Calculated properties

TiCs₂Se₃ (Cmcm, #63), -1% biaxial strain parallel to (010) / r²SCAN / lowest optical phonon at the zone centre (negative if imaginary): 27.78 cm⁻¹
WPbRaO₆ (P312, #149) / PET-MAD-S 1.6 (machine-learned potential) / lowest optical phonon at the zone centre (negative if imaginary): 49.96 cm⁻¹
Sr₄SbBiO (I4mm, #107) / PBEsol / lowest optical phonon at the zone centre (negative if imaginary): 57.48 cm⁻¹
SnMg₆O₈ (Fm3̄m, #225) / PBEsol+D3(BJ) / lowest optical phonon at the zone centre (negative if imaginary): 186.3 cm⁻¹ / mean electronic relative permittivity: 3.237 / long-wavelength refractive index (mean over directions): 1.799 / birefringence (extraordinary less ordinary index): 0.000